DFT results

According to r²SCAN, F at the coincidence interface of Cu(111) with Ru(0001) (one solute atom per 0.72 nm², matched at 13:12 surface cells, rotated by 16.1°, Ru strained by -2.7% and -2.7%) (remark: not checked against measurements; an idealized interface, with no sites tried inside the Ru; the conductor would break within itself first) has a free-surface segregation energy from a substitutional site in bulk Cu (negative if bound) (solute on the Ru fracture surface) of -2.38 eV.
According to r²SCAN, Mo segregant at the coincidence interface between Cu(111) and β-Si₃N₄(0001) (1 solute per 0.50 nm², 9:1 surface unit cell match, twist angle 0°, Si₃N₄ strain -0.3% and -0.3%) (remark: not checked against measurements; an idealized interface, with no sites tried inside the Si3N4; the conductor would break within itself first; the fracture surfaces are metastable) has a free-surface segregation energy from a substitutional site in bulk Cu (negative if bound) (solute on the Cu fracture surface) of 0.05 eV.
According to r²SCAN, the fcc Cu Σ19(331)[11̄0] STGB containing a solute Al atom (area per solute atom of 1.11 nm²) (remark: not checked against measurements) has a free-surface segregation energy from a substitutional site in bulk Cu (negative if bound) (solute at its most stable site on either fracture surface) of -0.16 eV.
At the r²SCAN level, Zn at the coincidence-site-lattice (CSL) interface of Cu(111) and trigonal Ta₂N(0001) with Ta termination (1 solute per 0.72 nm², 13:9 surface unit cell match, twist angle 13.9°, Ta₂N strain -1.2% and -1.2%) (remark: not checked against measurements; an idealized interface, with no sites tried inside the Ta2N; the conductor would break within itself first) shows a free-surface segregation energy from a substitutional site in bulk Cu (negative if bound) (solute on the Cu fracture surface) of -0.24 eV.
According to r²SCAN, interfacial Sn in the Cu(111)/SiO₂(0001) coincidence interface (crystalline SiO₂, α-quartz structure, O-terminated) (1 solute per 0.66 nm², 4:1 surface unit cell match, twist angle 0°, SiO₂ strain 2.8% and 2.8%) (remark: not checked against measurements; an idealized interface, with no sites tried inside the SiO2; the conductor would break within itself first; the bare oxygen-rich face may have a lower form) has a free-surface segregation energy from a substitutional site in bulk Cu (negative if bound) (solute on the Cu fracture surface) of -1.72 eV.
According to r²SCAN, chlorine at the coincidence-lattice interface between Cu(111) and the Al-terminated (0001) face of wurtzite-structure AlN (1 solute per 0.72 nm², 13:9 surface unit cell match, twist angle 13.9°, AlN strain -2.2% and -2.2%) (remark: not checked against measurements; an idealized interface, with no sites tried inside the AlN; the conductor would break within itself first) has a free-surface segregation energy from a substitutional site in bulk Cu (negative if bound) (solute on the Cu fracture surface) of -3.80 eV.
According to r²SCAN+rVV10, S at the CSL interface of Cu(111) with two graphene layers (a single solute atom per 0.66 nm², 12:13 in-plane cell ratio, misoriented by 16.1°, graphene strained -1.5%/-1.5%) (remark: not checked against measurements; an idealized interface, with no sites tried inside the graphene) has a free-surface segregation energy from a substitutional site in bulk Cu (negative if bound) (solute on the Cu fracture surface) of -2.18 eV.
According to r²SCAN, Bi at the Cu(111)/TaN(0001) coincidence interface with Ta-terminated WC-type TaN (1 solute per 0.66 nm², 4:3 surface unit cell match, twist angle 30°, TaN strain -0.6% and -0.6%) (remark: not checked against measurements; an idealized interface, with no sites tried inside the TaN; the host has moments that may be an artifact; the conductor would break within itself first) has a free-surface segregation energy from a substitutional site in bulk Cu (negative if bound) (solute on the Cu fracture surface) of -2.77 eV.
According to r²SCAN, Mg at the coincidence interface of Cu(111) with Al-terminated α-Al2O3(0001) (one solute atom per 0.72 nm², matched at 13:4 surface cells, rotated by 13.9°, Al2O3 strained by -4.2% and -4.2%) (remark: not checked against measurements; an idealized interface, with no sites tried inside the Al2O3; the cell's two interfaces act on each other across the thin layer; the fracture surfaces are metastable) has a free-surface segregation energy from a substitutional site in bulk Cu (negative if bound) (solute on the Cu fracture surface) of -0.88 eV.
According to r²SCAN, Mn at the coincidence boundary between Cu (111) and 3C-SiC (1̄1̄1̄) terminated by C (1 solute per 0.72 nm², 13:9 surface unit cell match, twist angle 13.9°, SiC strain -1.4% and -1.4%) (remark: not checked against measurements; an idealized interface, with no sites tried inside the SiC; includes a transfer of charge that parted faces wouldn't have) has a free-surface segregation energy from a substitutional site in bulk Cu (negative if bound) (solute on the SiC fracture surface) of -1.34 eV.
According to r²SCAN, Si at the coincidence interface of Cu(111) with bcc Ta(110) (interfacial solute density of one atom per 0.78 nm², 14:10 surface cells in coincidence at 10.2°, tantalum layer strained by 3.1% and -2.7%) (remark: not checked against measurements; an idealized interface, with no sites tried inside the Ta; the conductor would break within itself first) has a free-surface segregation energy from a substitutional site in bulk Cu (negative if bound) (solute on the Cu fracture surface) of -0.43 eV.
At the r²SCAN level, manganese segregated at the Cu(111)∥Ti(0001) coincidence interface (interfacial solute density of one atom per 0.66 nm², 4:3 surface cells in coincidence at 30°, titanium layer strained by -0.6% and -0.6%) (remark: not checked against measurements; an idealized interface, with no sites tried inside the Ti; the conductor would break within itself first) shows a free-surface segregation energy from a substitutional site in bulk Cu (negative if bound) (solute on the Cu fracture surface) of -0.14 eV.